{"formula": "BaZnO2", "sg": "Cmcm", "xc": "DFT-HSE06", "lattice parameter along the a axis [angstrom]": 3.474, "b-axis length [angstrom]": 11.97, "c lattice constant [angstrom]": 5.966, "mass density [g/cm³]": 6.281, "⟨dNN⟩ [angstrom]": 2.175, "average distance d_avg from Ba to the 6 nearest atoms [angstrom]": 2.756}